Calculations on an isolated system of one neutral manganese atom and one neutral cesium atom (lowest-energy state found, with respect to the isolated atoms) with scalar-relativistic ωB97M-V (remark: not checked against measurements) yield an interaction energy (2.2 Å apart) of 2.545 eV, an interaction energy (2.4 Å apart) of 1.621 eV, an interaction energy (2.6 Å apart) of 1.078 eV, an interaction energy (2.8 Å apart) of 0.746 eV, an interaction energy (3 Å apart) of 0.556 eV and an interaction energy (3.25 Å apart) of 0.305 eV.
Calculations on an N atom (in C8H24N4Zr; bonded to 2 C and Zr, and to Si of the surface) of reacted Zr(NMe2)4 (split into C6H18ClN3Zr (with Cl from the slab, with no bond to the surface) and C2H6N (on Si)) on Cl–Si(100)(2×1) with one Si–Cl bond per dimer atom (θ = 0.85 nm⁻²) with r2SCAN ΔSCF on r2SCAN+rVV10 geometries (remark: not checked against measurements; other products may be lower) yield a core-level N 1s binding-energy shift (relative to N bonded to 2 C and Zr in gaseous Zr(NMe2)4) of 1.18 eV, an initial-state part of the N 1s shift (relative to N bonded to 2 C and Zr in gaseous Zr(NMe2)4) of 2.73 eV and a final-state (screening) part of the N 1s shift (relative to N bonded to 2 C and Zr in gaseous Zr(NMe2)4) of -1.55 eV.
With RPBE//r2SCAN+rVV10, we obtain for the reaction CoCl2(TMEDA)* → CoCl2(TMEDA)(g) (TMEDA = tetramethylethylenediamine) at the added Co atom (originally bonded to 3 Co) on adatom-bearing Co(0001) (lateral cell area of 1.31 nm²) (remark: not checked against measurements; a ligand lies nearer to the terrace than to the adatom; a state may be metastable) a desorption energy of the etch product of 0.75 eV.
With optB88-vdW//rev-vdW-DF2, we obtain for the reaction MoCp2Cl2* + Al* → MoCp2Cl* + AlCl* on Mo(110) (remark: the same calculation in rev-vdW-DF2 missed its lab check; further bonds break past the saddle) an activation barrier from the separately adsorbed reactants of 0.13 eV.